DFT results

formula	space group	case	functional	remark	result
CoSi2 (cobalt silicide)	Fm-3m	H_i migration, H surrounded by 2 Co and 2 Si at the rate-determining saddle point for three-dimensional diffusion	r2SCAN meta-GGA	-	QTAIM atomic charge q(H) -0.64 e; volume of the H atom's Bader basin 4.5 Å3
H_i in a-In-Si-Zn-O (In:Si:Zn = 3:1:2)	-	total charge 0, r(H–Zn) = 1.67 Å, r(H–In) = 2.31 Å, r(H···O) = 2.50 Å to the nearest O	r2SCAN meta-GGA	a learned potential made the glass	net charge on H by Bader partitioning -0.15 e
H_i in a-In-Ga-Mg-O (In:Ga:Mg = 1:1:1)	-	charge state 0, H bonded to In (2.24 Å), closest O 2.14 Å away from H	r2SCAN meta-GGA	a learned potential made the glass	net charge on H by Bader partitioning -0.07 e